Simulation summary

ruthenium (Ru) [Fm-3m], Ge_Ru at the (111) intrinsic stacking fault
functional: r²SCAN (VASP)
remark: not checked against measurements; the reference site may not be converged
E_seg at the site nearest the fault plane, negative for binding: 0.437 eV
segregation energy at the lowest-energy site near the fault (negative = bound): -0.053 eV

germanium (Ge) [P63/mmc], Hf-on-Ge substitutional defect at the (0001)-plane I3 (T2) SF, net charge 0 e
functional: r²SCAN (VASP)
remark: not checked against measurements
E_seg at the site nearest the fault plane, negative for binding: 0.103 eV
segregation energy at the lowest-energy site near the fault (negative = bound): 0.088 eV
change in fault energy per 1% of sites, estimated for a dilute random solid solution: 9.2 mJ/m²

zinc telluride (ZnTe) [F-43m], O_Te at the (111) CTB, rotational twin, charge state 0
functional: r2SCAN
remark: not checked against measurements
E_seg at the site nearest the fault plane, negative for binding: -0.017 eV
change in fault energy per 1% of sites, estimated for a dilute random solid solution: -0.3 mJ/m²

rhodium aluminide (RhAl) [Pm-3m], Zr substituting for Al at the (110) antiphase boundary, 1/2[1-11] translation, with the structure then moved off ideal parallel to the fault plane
functional: PBEsol on r²SCAN geometries
remark: not checked against measurements
E_seg at the site nearest the fault plane, negative for binding: -0.593 eV

gallium arsenide (GaAs) [F-43m], O_As at the (111) extrinsic stacking fault, net charge +1 e
functional: HSE06 on r²SCAN geometries (VASP)
remark: not checked against measurements; uncertain by about 0.005 eV from the potential step across the fault
dopant segregation energy at the site closest to the fault plane, taken from the side of the polar fault with the lower dopant energy, negative values meaning segregation is favored: 0.018 eV
minimum segregation energy over sites near the planar fault, for the side of the polar fault on which the defect has the lower energy, negative if bound to the fault: -0.056 eV

aluminum (Al) [Fm-3m], Te_Al at the (111) intrinsic stacking fault
functional: RPBE on rescaled r²SCAN geometries (VASP)
remark: not checked against measurements
E_seg at the site nearest the fault plane, negative for binding: -0.162 eV

Mg in place of one Ni atom 0.7 Å below the Ni-terminated δ-Ni2Si(100) surface, axes b < a < c, Mg relaxes off the site
functional: BEEF-vdW on rescaled rev-vdW-DF2 geometries
remark: the same calculation in rev-vdW-DF2 missed its lab check on pure metals
energy change on moving the impurity to this site from an equivalent site 3.8 Å below the surface: -1.26 eV

Al3Sc [Pm-3m], Ga on Al's site at the antiphase boundary on (111), with a shift of 1/2[1-10]
functional: RPBE on rescaled r²SCAN geometries (VASP)
remark: not checked against measurements
E_seg at the site nearest the fault plane, negative for binding: -0.006 eV
segregation energy at the lowest-energy site near the fault (negative = bound): -0.028 eV

rhodium (Rh) [Fm-3m], Ag replacing Rh at the peak of the γ-surface path for a 1/6[11-2] displacement on (111)
functional: RPBE on r²SCAN geometries
remark: not checked against measurements
E_seg at the site nearest the fault plane, negative for binding: -0.181 eV

B substituting for one Ti atom 1.0 Å beneath the Si-terminated (021) surface of C49-TiSi2, axes a < c < b, B relaxes off the site
functional: BEEF-vdW on rescaled rev-vdW-DF2 geometries
remark: the same calculation in rev-vdW-DF2 missed its lab check on pure metals; the real surface would probably be partly covered by its own adatoms; a host atom moved far off its site; metastable, as a structure with a displaced host atom lies lower; reference state: a host atom moved far off its site
energy change on moving the impurity to this site from an equivalent site 4.5 Å below the surface: -1.08 eV

Cu [Fm-3m], Cu vacancy at the extrinsic stacking fault on (111)
functional: PBEsol on r²SCAN geometries
remark: not checked against measurements
E_seg at the site nearest the fault plane, negative for binding: 0.002 eV

molybdenum disilicide (MoSi2) [I4/mmm], oxygen on the silicon sublattice at the (110) stacking fault, fault vector 1/4[1-11]
functional: PBEsol on r²SCAN geometries
remark: not checked against measurements; the reference site may not be converged; a lower structure may be missing
E_seg at the site nearest the fault plane, negative for binding: -0.521 eV

gallium antimonide (GaSb) [F-43m], Ca_Ga at the (111) intrinsic stacking fault, net charge -1 e
functional: HSE06 on r²SCAN geometries
remark: not checked against measurements
dopant segregation energy at the site closest to the fault plane, taken from the side of the polar fault with the lower dopant energy, negative values meaning segregation is favored: -0.131 eV

silicon carbide (SiC) [P63mc], nitrogen substituting for carbon at a (0001) quadruple Shockley-type stacking fault, (4,4) in Zhdanov notation,, 4H, Zhdanov sequence towards the Si face, q = +1
functional: r²SCAN (VASP)
remark: not checked against measurements; uncertain by about 0.01 eV from the potential step across the fault
segregation energy (on the site nearest the fault plane, negative if bound, from the bulk's hexagonal site, from the side of the polar fault on which the guest's energy is lower): 0.125 eV
segregation energy (on the lowest site near the fault, negative if bound, from the bulk's hexagonal site, from the side of the polar fault on which the guest's energy is lower): 0.091 eV

niobium (Nb) [Im-3m], Fe_Nb at the (112) CTB, after shear displacement parallel to the boundary plane, starting from the ideal structure
functional: RPBE on r²SCAN geometries
remark: not checked against measurements; this method finds another magnetic state
E_seg at the site nearest the fault plane, negative for binding: 0.057 eV

gallium phosphide (GaP) [F-43m], B_Ga at the (111) intrinsic stacking fault, net charge 0 e
functional: r²SCAN (VASP)
remark: not checked against measurements
E_seg at the site nearest the fault plane, negative for binding: 0.051 eV
segregation energy at the lowest-energy site near the fault (negative = bound): -0.006 eV

InSb [F-43m], Sn on Sb's site at the intrinsic stacking fault on (111), charge -1
functional: PBEsol on rescaled r²SCAN geometries (VASP)
remark: not checked against measurements; uncertain by about 0.005 eV from the potential step across the fault
dopant segregation energy at the site closest to the fault plane, taken from the side of the polar fault with the lower dopant energy, negative values meaning segregation is favored: 0.020 eV
minimum segregation energy over sites near the planar fault, for the side of the polar fault on which the defect has the lower energy, negative if bound to the fault: 0.003 eV

tantalum (Ta) [Im-3m], N interstitial at the (112) coherent twin boundary, after shear displacement parallel to the boundary plane, starting from the ideal structure
functional: r2SCAN
remark: not checked against measurements; may be too low, as whole planes slid; may not be converged with the cell's size
segregation energy at the lowest-energy site in the fault (negative = bound): -0.561 eV

Ga_Co in CoSi(100) (Co/Si-terminated, site depth 3.0 Å)
functional: rev-vdW-DF2
remark: this method missed its lab check on pure metals; metastable, as a structure with a displaced host atom lies lower
energy change on moving the impurity to this site from an equivalent site 4.3 Å below the surface: -0.48 eV

Re [P63/mmc], interstitial B at the I2 stacking fault on (0001)
functional: RPBE on r²SCAN geometries
remark: not checked against measurements
segregation energy at the lowest-energy site in the fault (negative = bound): 0.038 eV

zinc oxide (ZnO) [P63mc], Co_Zn at the (0001) I2 stacking fault, net charge 0 e
functional: HSE06 on r²SCAN geometries
remark: not checked against measurements
E_seg at the site nearest the fault plane, negative for binding: -0.005 eV

W-doped Ti(0001) (one substitutional W in the topmost layer)
functional: rev-vdW-DF2
remark: this method missed its lab check on pure metals; magnetic, but relaxed without spin; reference state: magnetic, but relaxed without spin
energy change on moving the impurity to this site from an equivalent site 4.5 Å below the surface: 0.00 eV

one germanium atom incorporated in MnP-type RhSi at the rhodium lattice site 0.5 Å below the (011) surface terminated by silicon, cell edges b₀ < a₀ < c₀, Ge sits off the site in the optimized structure
functional: BEEF-vdW on rescaled rev-vdW-DF2 geometries
remark: the same calculation in rev-vdW-DF2 missed its lab check on pure metals; metastable, as the impurity lies lower away from the site; reference state: a whole plane shifted sideways, so it may depend on the slab's size; reference state: metastable, as a structure with a displaced host atom lies lower
energy change on moving the impurity to this site from an equivalent site 3.3 Å below the surface: -1.17 eV

molybdenum (Mo) [Im-3m], Mo vacancy at the (112) unstable stacking fault along the 1/2[11-1] slip path
functional: r2SCAN
remark: not checked against measurements; may be too low, as whole planes slid
E_seg at the site nearest the fault plane, negative for binding: -1.690 eV